{"formula": "orthorhombic perovskite LaMnO3", "xc": "vdW-DF-cx", "largest spin moment on one atom [μB]": 3.537, "experiment": "ordered moment 3.7 μB (orthorhombic, for Mn, 4.2 K)"}
{"formula": "CoTcCl6", "sg": "No. 162", "case": "neutral point defect Tc_Cl, 24-atom supercell", "xc": "hybrid DFT (HSE06)", "largest spin moment on one atom [μB]": 2.641}
{"formula": "AgCrP2S6", "sg": "No. 13", "case": "ultrathin sheet, 2 ML", "xc": "HSE03", "remark": "not the ground state", "largest spin moment on one atom [μB]": 2.976}
{"formula": "Mg5NiO6", "sg": "No. 12", "xc": "DFT-PBEsol", "largest spin moment on one atom [μB]": 1.523}
{"formula": "SrSm2Al2O7", "sg": "No. 139", "xc": "BEEF-vdW", "largest spin moment on one atom [μB]": 5.063}
{"formula": "TiVO4", "sg": "No. 44", "xc": "DFT (r2SCAN)", "largest spin moment on one atom [μB]": 0.881}
{"formula": "(001)-oriented KFeCl4 surface", "sg": "No. 14", "case": "film 4.9 angstroms in thickness", "xc": "hybrid DFT (HSE06)", "largest spin moment on one atom [μB]": 4.033}
{"formula": "(11-20)-oriented LiMnIrO6 surface", "sg": "No. 149", "case": "film 5.0 angstroms in thickness", "xc": "r²SCAN+rVV10", "largest spin moment on one atom [μB]": 1.569}